Simulation summary

Within hybrid DFT (HSE06), La on the Ru sublattice in an amorphous Al2O3 stack with Ru(0001) electrodes on both sides (electrode surface layer at interface 1, local coordination 1×O + 9×Ru, areal concentration 10.5×10¹³ cm⁻²) (remark: one site in one model; run without spin) is found to have a QTAIM atomic charge of La of 1.49 e.